Simulation summary

monoclinic Ga<sub>2</sub>Se<sub>3</sub>; DD-RSH-CAM with spin-orbit coupling; calculated excess of the least direct gap over the band gap by DD-RSH-CAM: 0.00 eV
AlNOZn (Pmc2<sub>1</sub>); DD-RSH-CAM with spin-orbit coupling; calculated excess of the least direct gap over the band gap by DD-RSH-CAM: 0.48 eV
CdSe<sub>5</sub>Zn<sub>4</sub> (I-4m2); DD-RSH-CAM with spin-orbit coupling; calculated excess of the least direct gap over the band gap by DD-RSH-CAM: 0.00 eV
SbScTe<sub>3</sub> (Pnma); DD-RSH-CAM with spin-orbit coupling; calculated excess of the least direct gap over the band gap by DD-RSH-CAM: 0.03 eV
As<sub>4</sub>Se<sub>5</sub> (P2<sub>1</sub>); DD-RSH-CAM with spin-orbit coupling; calculated excess of the least direct gap over the band gap by DD-RSH-CAM: 0.00 eV
CaPo (Fm-3m); DD-RSH-CAM with spin-orbit coupling; calculated excess of the least direct gap over the band gap by DD-RSH-CAM: 0.42 eV
Al<sub>2</sub>O<sub>11</sub>Sn<sub>4</sub> (P-1); DD-RSH-CAM with spin-orbit coupling; calculated excess of the least direct gap over the band gap by DD-RSH-CAM: 0.28 eV
HgO<sub>4</sub>Y<sub>2</sub> (P-3m1); DD-RSH-CAM with spin-orbit coupling; calculated excess of the least direct gap over the band gap by DD-RSH-CAM: 0.21 eV
La<sub>2</sub>OS<sub>2</sub> (P2<sub>1</sub>/c); DD-RSH-CAM with spin-orbit coupling; calculated excess of the least direct gap over the band gap by DD-RSH-CAM: 0.10 eV
zinc-blende MgSe (F-43m); DD-RSH-CAM with spin-orbit coupling; calculated excess of the least direct gap over the band gap by DD-RSH-CAM: 0.00 eV
delafossite CuNdO<sub>2</sub>; DD-RSH-CAM (remark: 4f levels left out); calculated excess of the least direct gap over the band gap by DD-RSH-CAM: 0.08 eV
AlInO<sub>6</sub>Zn<sub>3</sub> (R3m); DD-RSH-CAM with spin-orbit coupling; calculated excess of the least direct gap over the band gap by DD-RSH-CAM: 0.00 eV
CdTe<sub>3</sub>Zn<sub>2</sub> (Cc); DD-RSH-CAM with spin-orbit coupling; calculated excess of the least direct gap over the band gap by DD-RSH-CAM: 0.00 eV
CaGe2O5 (Pbam); DD-RSH-CAM with spin-orbit coupling; calculated excess of the least direct gap over the band gap by DD-RSH-CAM: 0.02 eV
KO<sub>2</sub>Sn (P-1); DD-RSH-CAM with spin-orbit coupling; calculated excess of the least direct gap over the band gap by DD-RSH-CAM: 0.10 eV
Ga2TiO5 (Cmcm); DD-RSH-CAM with spin-orbit coupling; calculated excess of the least direct gap over the band gap by DD-RSH-CAM: 0.07 eV
CdMg<sub>2</sub>Te<sub>5</sub>Zn<sub>2</sub> (C2); DD-RSH-CAM with spin-orbit coupling; calculated excess of the least direct gap over the band gap by DD-RSH-CAM: 0.00 eV
AlO<sub>3</sub>Sm (Pnma); DD-RSH-CAM (remark: 4f levels left out); calculated excess of the least direct gap over the band gap by DD-RSH-CAM: 0.02 eV
ZnAl2GeN4 (I-42m); DD-RSH-CAM with spin-orbit coupling; calculated excess of the least direct gap over the band gap by DD-RSH-CAM: 0.00 eV
chalcopyrite GeP<sub>2</sub>Zn; DD-RSH-CAM with spin-orbit coupling; calculated excess of the least direct gap over the band gap by DD-RSH-CAM: 0.12 eV
Cs<sub>2</sub>Se<sub>5</sub> (P2<sub>1</sub>2<sub>1</sub>2<sub>1</sub>); DD-RSH-CAM with spin-orbit coupling; calculated excess of the least direct gap over the band gap by DD-RSH-CAM: 0.02 eV
As<sub>4</sub>Si<sub>3</sub> (P-43m); DD-RSH-CAM with spin-orbit coupling; calculated excess of the least direct gap over the band gap by DD-RSH-CAM: 0.07 eV
BrI<sub>2</sub>N<sub>3</sub>Sr<sub>6</sub> (P-3m1); DD-RSH-CAM with spin-orbit coupling; calculated excess of the least direct gap over the band gap by DD-RSH-CAM: 0.17 eV
Sm2(CN2)3 (C2/m); DD-RSH-CAM (remark: 4f levels left out); calculated excess of the least direct gap over the band gap by DD-RSH-CAM: 0.16 eV
Cd2SnGeP4 (I-4); DD-RSH-CAM with spin-orbit coupling; calculated excess of the least direct gap over the band gap by DD-RSH-CAM: 0.00 eV
Ruddlesden-Popper Ba2ZrO4 (I4/mmm); DD-RSH-CAM with spin-orbit coupling; calculated excess of the least direct gap over the band gap by DD-RSH-CAM: 0.20 eV
BeS<sub>5</sub>Zn<sub>4</sub> (I-4); DD-RSH-CAM with spin-orbit coupling; calculated excess of the least direct gap over the band gap by DD-RSH-CAM: 0.00 eV
Ca<sub>5</sub>FO<sub>12</sub>P<sub>3</sub> (P6<sub>3</sub>/m); DD-RSH-CAM; calculated excess of the least direct gap over the band gap by DD-RSH-CAM: 0.04 eV
AgGaS<sub>4</sub>Sn (I-4); DD-RSH-CAM with spin-orbit coupling; calculated excess of the least direct gap over the band gap by DD-RSH-CAM: 0.00 eV
alpha-B2O3 (P3121); DD-RSH-CAM; calculated excess of the least direct gap over the band gap by DD-RSH-CAM: 0.27 eV
TaSbO4 (P-1); DD-RSH-CAM with spin-orbit coupling; calculated excess of the least direct gap over the band gap by DD-RSH-CAM: 0.00 eV
BaGeO<sub>6</sub>Te (P-6c2); DD-RSH-CAM with spin-orbit coupling; calculated excess of the least direct gap over the band gap by DD-RSH-CAM: 0.32 eV